Simulation summary

According to WC, AlGaIn2SbAs2P [Cm] (remark: doubtful: it includes the strain energy of another functional's geometry) has a ΔH<sub>mix</sub> relative to In<sub>2</sub>GaAlAs<sub>3</sub>P (Cm) and In<sub>2</sub>GaAlSb<sub>3</sub>P (Cm) of 18.08 meV/atom.